Crystal & Space group & Functional & net spin moment [Bohr magnetons per atom] \\
\hline
CaPoF6 & P42/m & HSE06 & 0.00 \\
TlYS$_{2}$ & No. 166 & HSEsol & 0.00 \\